Calculated properties

compound; case; theory; remark; ¹⁷O quadrupole coupling constant (C_Q) [MHz]; electric-field-gradient (EFG) asymmetry η
amorphous InGaZnO4 of low density (4.75 g/cm³); "O atom (bonded to 2 In and 1 Ga; 3.60 Å from the defect) at an O vacancy holding one H (charge -1; as H on metal; the missing O was bonded to 3 In; nearest metals In at 2.0 Å, In at 2.6 Å, In at 2.9 Å, Zn at 3.1 Å and In at 3.6 Å)"; DFT-r2SCAN; "such values missed their lab check; a learned potential made the glass; metals trap two of the electrons, and in HSE06 such forms are almost never as stable as charge +1"; 4.45; 0.28